MS0 gives Mn in P6$_3$/mmc, #194 an electronic density of states near the Fermi level (within about 0.2 eV) of 1.089 states/eV per atom and a Fermi-surface average of v$_F$ of 3.189 10⁵ m/s.
MACE-MPA-0 (machine-learned potential) gives LaYLu$_2$O$_6$ in P4/mmm, #123 an enthalpy of formation of -3.23 eV atom⁻¹.
N12 gives Nb$_2$WReSe$_8$ in Pmm2, #25 a magnetic moment per atom of 0.00 Bohr magnetons per atom.
r2SCAN predicts that Sc$_6$Zr$_3$SO$_2$ in C2/m, #12 has a volume of 19.0 A^3/atom.
LDA gives SrMg$_3$Ge$_8$O$_{20}$ in Pm, #6 (remark: doubtful: it includes the strain energy of another functional's geometry) an enthalpy of formation of -2.28 eV atom⁻¹.
rev-vdW-DF2 predicts that PtTaNbTe6 in Cm has an electronic density of states near the Fermi level (within about 0.2 eV) of 0.252 states/eV per atom.
MACE-MPA-0 (machine-learned potential) predicts that BaCaNi$_2$Si$_2$ in P4mm, #99 (remark: doubtful: it relaxed to a cell whose proportions differ from the given one's by over 8%; without LO-TO splitting) has a maximum zone-center phonon frequency (no LO-TO splitting) of 278 cm^-1.
r2SCAN gives Ag$_2$MgSnSe$_2$Te$_2$ in C2, #5 a compression modulus of 44 GPa.